First-principles data

When gaseous Hf(NH2) (name: amidohafnium) is calculated with binary-encounter-Bethe (BEB) theory on Hartree-Fock orbitals with an ωB97M-V threshold (remark: not checked against measurements; its ionization threshold is unsure), the total electron-impact ionization cross section at 8 eV is 1.16 Å², the total electron-impact ionization cross section at 10 eV is 2.63 Å² and the total electron-impact ionization cross section at 12 eV is 3.86 Å².